DFT results

Task: estimate the ωB97M-V/SMD//B3LYP-D4 result for the oxidation of the Ga–As bond in the GaAs cluster model GaCl2(H2O)-AsH2 by Br2 in aqueous solution (reactants plus 3 explicit H2O, etchant conc. 1 M, multistep oxidative route) (remark: this method missed its lab check; includes the metal's uptake of water; the metal may hold too few waters).
Answer: electronic energy of the seventh transition state relative to the separated reactants (Ga-As breaks) -207.7 kJ/mol and electronic energy ΔE of the product complex referenced to the free reactants -270.4 kJ mol⁻¹